{"compound": "AsCeMnO", "space_group": "P4/nmm, No. 129", "method": "r2SCAN", "computed minimum direct energy gap [eV]": 0.26}
{"compound": "Ba2O4Pa", "space_group": "Pbam, No. 55", "method": "r2SCAN", "Ba-projected mean phonon frequency [cm⁻¹]": 104, "Pa-projected mean phonon frequency [cm⁻¹]": 134, "O-projected mean phonon frequency [cm⁻¹]": 312}
{"compound": "scandium(III) selenide", "space_group": "Immm, No. 71", "system": "at 300 K", "method": "r2SCAN", "v_median of heat carriers along the axis of smallest κ [km s⁻¹]": 1.9, "median relaxation time τ of the heat carriers in the most thermally resistive direction [ps]": 36}
{"compound": "MgO9Zr4", "space_group": "C2/m, No. 12", "system": "n-type carriers", "method": "HSE06+SOC", "Seebeck coefficient α for a doping density of 1e+18/cm³ at room temperature [μV/K]": -600, "Seebeck coefficient α for a doping density of 1e+19/cm³ at room temperature [μV/K]": -402, "Seebeck coefficient α for a doping density of 1e+20/cm³ at room temperature [μV/K]": -210, "Seebeck coefficient α for a doping density of 1e+21/cm³ at room temperature [μV/K]": -44}